DFT results

crystal; case; theory; remark; most stable defect charge state with the Fermi energy at the amorphous InGaZn4O7 valence-band edge [e]; defect charge state with the Fermi level at the conduction band edge of amorphous InGaZn4O7 [e]
oxygen-vacancy–nitrogen complex near the interface of an amorphous HfO2 film on amorphous InGaZn4O7; 0.6 Å into the amorphous InGaZn4O7 from interface 1; TASK; "one site in one model; shallow levels aren't counted; its depth differs with its charge"; 2; -1
oxygen-vacancy–nitrogen complex near the interface of an amorphous Al2O3 film on amorphous InGaZn4O7; 0.7 Å into the amorphous Al2O3 from interface 1; DFT-HSE06; "one site in one model; shallow levels aren't counted"; 1; -1